crystal; space group; system; functional; remark; result
t-elemental selenium; -; biaxial ε∥ = -3.6%, (0001) plane; r2SCAN+rVV10; doubtful: it relaxed to a cell whose proportions differ from the given one's by over 8%; lowest optical-branch frequency at the BZ center (negative for an imaginary mode) 119.1 cm-1
Zn3SeTe2; #156; -; r2SCAN+D3(BJ); -; effective mass of electrons 0.14 m0
ScInN2; Pmmn; -; GGA-PBE; -; static εr 48.1
La3Si2N3O4; #71; biaxial ε∥ = +2.25%, (001) plane; GGA-PBE; -; "maximum distance from Si to its first-shell neighbors 1.917 angstrom; out-of-plane strain normal to (001) -2.760 %"
Sn2SSe; -; ultrathin sheet, uniaxially strained by +2.4% along a shortest lattice vector; SCAN; doubtful; IP 4.52 eV
L12 PdCu3; -; biaxial ε∥ = +2%, (001) plane; r²SCAN; without LO-TO splitting; maximum zone-center phonon frequency (no LO-TO splitting) 240 cm-1
AlB2-type niobium diboride; -; biaxial ε∥ = -2.4%, (0001) plane; GGA-PBEsol; -; "density of states within about 0.2 eV of the Fermi energy 0.346 states/eV per atom; average electron speed at the Fermi level 8.444 10⁵ m/s; ΔE vs. the undeformed cell 19.76 meV per atom; average of the two in-plane principal stresses (tension taken as positive) -14.22 GPa"
BC2N; P2221; -2.4% biaxial strain in the (010) plane; rev-vdW-DF2; doubtful: it includes the strain energy of another functional's geometry; ΔE vs. the undeformed cell 30.31 meV per atom